Calculated properties

[HISS+SOC] ordered In₀.₇₅Ga₀.₂₅As₀.₇₅Sb₀.₂₅ in Pm, No. 6, +1.5% uniaxial strain along [001]: volume = 28.1 A^3/atom
[LDA] RhNi in P4/mmm, No. 123: volume = 11.7 A^3/atom
[r2SCAN] CaSnSe2 in P4/mmm (remark: without LO-TO splitting): highest-frequency Γ mode without LO–TO splitting = 180 cm⁻¹
[HSE06] Al₄As₃Bi in P4̄3m, No. 215, on the lattice of Ga4As3Bi: computed band gap = 0.99 eV
[HISS] TiS2 in I4/m: computed band gap = 1.37 eV [measured: TiS2 (C6 (CdI2 type), P-3m1): optical gap = 0.7 eV (298 K, near-stoichiometric, slightly Ti-rich)]
[HSE06] Ra₂ZnSeO₆ in Fm3̄m, No. 225, on the lattice of Ra2ZnTeO6 (remark: without LO-TO splitting): highest-frequency Γ mode without LO–TO splitting = 610 cm⁻¹
[SevenNet-0 (machine-learned potential)] Sn2GeSi5 in P-42m: min. optical phonon freq. at Γ (imag. as negative) = 88.37 cm⁻¹
[rVV10] ordered CrS₁.₅Se₀.₅ in P3m1, No. 156, at 8 GPa: computed band gap = 0.00 eV
[r2SCAN] Ca₂MgAsSb in Cmc2₁, No. 36: volume = 28.0 A^3/atom
[SevenNet-0 (machine-learned potential)] Pd₃CuAg₂O₆ in P2/m, No. 10, on the lattice of Pd3Ag2AuO6 (remark: without LO-TO splitting): highest-frequency Γ mode without LO–TO splitting = 464 cm⁻¹
[PBEsol] titanium diselenide in P4₂/mnm, No. 136: min. optical phonon freq. at Γ (imag. as negative) = 28.59 cm⁻¹
[PBEsol] ordered In₀.₅Al₀.₅P₀.₇₅As₀.₂₅ in Amm2, No. 38: min. optical phonon freq. at Γ (imag. as negative) = 52.65 cm⁻¹, orientation-averaged phonon thermal conductivity at 300 K = 23.46 W m-1 K-1, κ_l,avg (300 K, no isotope scattering) = 23.51 W m-1 K-1
[PET-OMat-S (machine-learned potential)] molybdenum mononitride in P6₃/mmc, No. 194 (remark: without LO-TO splitting): highest-frequency Γ mode without LO–TO splitting = 595 cm⁻¹
[PBEsol] TaZnNi in P6₃/mmc, No. 194: electrical resistivity at 300 K = 33.0 micro-ohm cm
[r2SCAN] RuTiCN in Amm2, No. 38: N(E) within ~0.2 eV of E_F = 0.624 states/eV per atom
[HLE17] Ca₂MgPAs in Cmc2₁, No. 36: electron effective mass m* = 0.47 mₑ